DFT results

compound  space group  method  V/N [Å3/atom]
orthorhombic intermetallic Ba6Sr2MgCa3  Imm2, orthorhombic  GAM  52.5